DFT results

* clean Cu(100), F atom (bonded to 2 Cu of the surface; one of 2 alike) of reacted NF3 (split into FN (on Cu) and 2 × F (on Cu)), coverage 0.99 per nm²: r2SCAN+rVV10 (remark: other products may be lower) bond length F-Cu (to the surface) 1.93 Å, height above the adsorbate-free surface's top heavy atom 1.4 Å